First-principles data

compound	symmetry	system	method	remark	classical activation energy for electron capture at charge 0, from the CC diagram [eV]	Marcus-theory energy barrier to electron capture, initial charge 0 [eV]	Marcus barrier height for hole trapping at the defect with charge -1 [eV]
beta-N4Si3	P6_3/m, No. 176	interstitial nitrogen, M_tot = 1 μ_B at q = 0, M_tot = 0 μ_B at q = -1, metastable state at q = -1	hybrid DFT (HSE06)	such barriers missed their lab check, and real ones can be far lower	1.17	0.96	0.89